Nb2WS6 (space group C2/m) was studied in r2SCAN+D3(BJ), where its S–neighbour distance averaged over the 3 closest atoms equals 2.463 Å.

InGa5TeS5 (space group Cm) was studied in r2SCAN+D3(BJ), where its S–neighbour distance averaged over the 3 closest atoms equals 2.372 Å.

Within GGA-PBEsol, BaAg2VSe2S2 (space group C2) is found to have a S–neighbour distance averaged over the 3 closest atoms of 2.506 Å and a Se–neighbour distance averaged over the 3 closest atoms of 2.562 Å.

Ta2WS6 (space group C2/m) was studied in r2SCAN+D3(BJ), where its S–neighbour distance averaged over the 3 closest atoms equals 2.459 Å.